{"compound": "(101) surface of α-cristobalite SiO2 with 4.9 Q³ silanols/nm²", "system": "band of the Si-O stretch of OH bonded to Si (3 modes per cell) at the reacting site after the step Si-O-H* + HfCl4 → Si-O-HfCl3* + HCl (earlier: SiCl4 binds at O-H and loses Cl as HCl, then H2O replaces the grafted group's Cl with OH, releasing HCl (three times)), 1.6 nm² surface cell", "method": "GGA-PBEsol", "remark": "not checked against measurements; the product may have lower forms; rough, from few k-points", "IR band intensity per simulation cell (sum over both field directions parallel to the surface) [km/mol]": 360}